Simulation summary

Within r2SCAN, the point defect Pd_{i} in wurtzite zinc oxide (remark: this charge state isn't settled) is found to have a Bader charge on Pd for defect charge state q = +2 of 0.80 e.

the aqueous cleavage of the Si-Cl bond of SiCl(OH)2-Cl by HF2⁻ (3 further explicit waters, etchant at 1 mol/L, associative path) was studied in r2SCAN-D4/SMD//B3LYP-D4 (remark: this method missed its lab check; the change with temperature is unreliable), where its log10 of the per-bond transition state theory rate in s⁻¹ at 80 °C in 1 M etchant equals 7.4.